Task: estimate the transition-state theory on HSE06-D3(BJ)//r2SCAN+rVV10 with a CCSD(T) cluster correction result for the reaction O-SiH2(NHtBu)* + NH3 → O-SiH(NH2)(NHtBu)* + H2 (co-reactant's ligand exchange; following O-H* + SiH2(NHtBu)2 → O-SiH2(NHtBu)* + tBuNH2; the grafted Si is bonded to one O of the surface) on hydroxylated α-cristobalite SiO₂(101) (single silanols, 4.9 OH/nm²) (periodic cell with a 1.63 nm² cross section) (remark: r2SCAN+rVV10 missed its lab check on barriers; a higher saddle may lie on the way).
Answer: lg(r/s⁻¹) per vacant site for reaction from the gas phase at 100 °C and 1 Torr -14.4, lg(r/s⁻¹) per vacant site for reaction from the gas phase at 200 °C and 1 Torr -11.2, lg(r/s⁻¹) per vacant site for reaction from the gas phase at 300 °C and 1 Torr -9.1, lg(r/s⁻¹) per vacant site for reaction from the gas phase at 400 °C and 1 Torr -7.7, log10 of the rate constant (s⁻¹) for reaction from the adsorbed state at 100 °C -12.4 and log10 of the rate constant (s⁻¹) for reaction from the adsorbed state at 200 °C -7.5

Q: What does r2SCAN ΔSCF give for an In atom (with a share of the trapped electrons; neighbours O at 2.07, 2.10, 2.11 and 2.21 Å; nearest metal Ga at 2.61 Å; 4.79 Å from the defect) at interstitial H (charge -1; as a hydroxyl; nearest metals Ga at 2.5 Å, Ga at 2.6 Å, In at 2.8 Å, Ga at 2.8 Å and Ga at 3.6 Å) in amorphous InGaZnO_x (In/Ga/Zn molar ratio 1/4/1) (remark: not checked against measurements; a learned potential made the glass; metals trap two of the electrons, and in HSE06 such forms are almost never as stable as charge +1; without the cell's charged background, about 0.2 eV higher per unit of positive charge)?
A: The In 3d core-level shift (CLS) from the mean In binding energy in the pristine film is -0.16 eV.

Q: What does PBEsol on HSE06 geometries give for a vacancy–F defect pair (V(La)–F(O)) in hexagonal lanthanum oxide (charge -3, spin 1/2, on the O site with 4 La at a mean 2.39 Å, about Cs symmetry, nucleus: La with 7 O at 2.32 to 2.72 Å, 6.75 Å from the atom with the most spin)?
A: The ∫(ρ↑ − ρ↓) dV over the atom's Voronoi cell is 0.008 electrons.

Task: estimate the r2SCAN with HSE06 band edges result for Ir replacing Al (Ir(Al)) in Al₇ScN₈ (No. 8) (chemically ordered alloy, 2a site, 4 N neighbors, mean bond length 1.91 Å).
Answer: zero-phonon line (ZPL) for electron capture at q = +1 2.87 eV, lattice relaxation energy for electron capture by the +1 charge state 0.71 eV, average phonon energy ⟨ħω⟩ for electron trapping at a defect of charge +1 72 meV, lower bound on the Huang–Rhys factor S for electron capture in charge state +1 9.9, classical ΔEb for nonradiative electron capture at charge +1 1.65 eV and PL band width W(300 K) for electron capture by the +1 state 0.57 eV

Q: What does r2SCAN with HSE06 band edges give for an interstitial Mn atom (Mnᵢ) in sphalerite zinc selenide (remark: a lower state may be missing)?
A: The 0–0 transition energy for hole capture starting from charge state +1 is 1.80 eV, the Franck–Condon shift for hole capture at charge +1 is 0.91 eV, the average phonon energy for hole capture in charge state +1 is 19 meV, the lower bound on the electron–phonon coupling strength (Huang–Rhys S) for hole capture at defect charge +1 is 46.8, the classical nonradiative hole-trapping barrier (defect charge +1 before capture) is 0.21 eV and the emission bandwidth at 300 K for hole capture by a center of charge +1 is 0.52 eV.

Task: estimate the rev-vdW-DF2//r2SCAN+rVV10 result for the reaction O-H* + GeF4 → O-GeF3* + HF (first ligand exchange) on hydroxylated monoclinic HfO₂(1̄11) surface bearing 2.3 terminal OH and 2.3 bridging OH per nm² (periodic cell with a 1.31 nm² cross section) (remark: not checked against measurements; other bonds change too).
Answer: E_ads before reaction (negative = bound) -2.59 eV

Q: What does HSE06 give for V_O + 2 F near the a-Al₂O₃/a-SiO₂ interface (1.7 Å into the a-SiO₂ from interface 1) (remark: one site in one model; includes a wider rearrangement of the stack; this method missed its lab check)?
A: The (+1/0) charge transition level above the VBM of amorphous Al₂O₃ is 0.86 eV.

Task: estimate the r2SCAN with semicore states result for a Ga atom (bonded to 4 O at 1.85 to 1.88 Å) (the lower in coupling of 2 such) in amorphous InGaO_x (In/Ga = 1/5) (defect-free, melt-quenched sample 5) (remark: such values missed their lab check; a learned potential made the glass).
Answer: quadrupole interaction constant C_Q of the ⁷¹Ga nucleus 7.4 MHz

Task: estimate the PBEsol on HSE06 geometries result for interstitial O (charge 0; 0.3 Å into the Si from the interface; nearest its centre are O at 0.0 Å, Si at 1.6 Å and Si at 1.6 Å) in a stack of SiO2 on Si(110) (remark: atoms' shifts narrowly missed their lab check; one small model of the interface).
Answer: initial-state contribution to the defect-induced Si 2p binding-energy shift ΔEB, averaged over 2 atoms at a distance of 1.6 Å from the defect center 0.12 eV, initial-state contribution to the defect-induced O 1s binding-energy shift ΔEB, averaged over 2 atoms at a distance of 2.6 Å from the defect center -0.07 eV, defect-induced initial-state ΔEB(Si 2p) for one atom at a distance of 3.1 Å from the defect center -0.19 eV, defect-induced initial-state ΔEB(O 1s) for one atom at a distance of 3.2 Å from the defect center -0.02 eV, defect-induced initial-state ΔEB(Si 2p) for one atom at a distance of 3.2 Å from the defect center -0.13 eV and initial-state contribution to the defect-induced Si 2p binding-energy shift ΔEB of an individual atom 3.4 Å from the defect center (algebraically lower of 2 distinct shifts at that distance) -0.17 eV

Task: estimate the HISS result for H_i near the SiO₂/Si₀.₇₅Ge₀.₂₅(110) interface, Si₀.₇₅Ge₀.₂₅ coherently strained to Si (depth 0.3 Å in Si₀.₇₅Ge₀.₂₅ (interface 1), 2-fold Si coordination for q = +1, 1-fold for q = -1) (remark: one site in one model; a metastable level in HSE06; its rebonding leaves an atom further out short of a bond; the same calculation in HSE06 missed its lab check).
Answer: trap energy ET − EV for the +1/0 transition, with respect to the Si₀.₇₅Ge₀.₂₅ valence band 1.08 eV and trap energy ET − EV for the 0/-1 transition, with respect to the Si₀.₇₅Ge₀.₂₅ valence band 0.47 eV

Task: estimate the BEEF-vdW + harmonic transition-state theory on rescaled rev-vdW-DF2 geometries and vibrations result for outward migration of boron at the Si/Ti-terminated (0001) surface of Ti₅Si₃ (B coverage 2.1 nm⁻², lowest-energy subsurface site (depth ≤ 2.15 Å) → lowest-energy adsorption site) (remark: not checked against measurements).
Answer: log₁₀[k(200 °C)/s⁻¹] -12.7, log₁₀[k(300 °C)/s⁻¹] -8.2 and log₁₀[k(400 °C)/s⁻¹] -5.0

Task: estimate the r2SCAN-D4/SMD//B3LYP-D4 result for the aqueous oxidation of the Ge-H bond of GeH2(GeH3)-H (a cluster model of germanium) by H2O2 with F⁻ (3 further explicit waters, etchant at 1 mol/L, its parts already together, one-step oxidation) (remark: this method missed its lab check; B3LYP-D4 and ωB97M-V disagree, so the saddle may be misplaced; ωB97M-V's barriers for Ge and SiGe are far above those from measured etch rates).
Answer: maximum Gibbs energy rise from the reactants or any minimum to a later transition state at 25 °C 96.9 kJ mol⁻¹ and per-bond log10 TST rate (rate in s⁻¹) for 1 M preassociated etchant at T = 25 °C -4.2

Q: What does TASK on r2SCAN+rVV10 geometries give for a shorted capacitor of polar (Pca21) HfO2 (001) between Mo(110) electrodes (8 cation planes thick, bcc Mo strained to fit the film, abrupt single-domain model, polarization counted from cubic fluorite, with 1 O removed for each outermost cation at its top interface, polarized away from the top interface) (remark: not checked against measurements)?
A: The through-thickness electric field in the film (positive along P, negative against it) is 4.5 MV/cm.

Task: estimate the DD-r2SCAN result for a Fe–C defect pair (Feᵢ–C(Si)) in diamond cubic silicon (No. 227) (net magnetization 3 μB (q = +1), 2 μB (q = 0), metastable geometry for q = 0) (remark: the pair isn't bound at some charges).
Answer: ε(1+/0) − Ev 0.85 eV and Ec − ε(1+/0) 0.30 eV

Task: estimate the harmonic transition-state theory on rev-vdW-DF2 result for the reaction NiCp(NO)* → Ni(Cp)* + NO* on Ni/Si-terminated NiSi(111) precovered with 2.6 N(CH3)2 per nm² (1.16 nm² cell) (remark: this method missed its lab check on clean surfaces' barriers; the layer rearranges into a higher form than its reference, and a lower one may exist; may be too fast, as any rise to the separated fragments isn't counted).
Answer: log10 of the reactive sticking probability at 300 °C, assuming no blocking by the layer 0.0

Q: What does r2SCAN-D4//ωB97X-D3(BJ) give for the vapor-phase conversion of InCl₃ to In(CH₃C(O)O)Cl₂ by protonolysis with CH₃C(O)OH (byproduct HCl)?
A: The ΔrH(298 K) is -12.2 kJ mol⁻¹.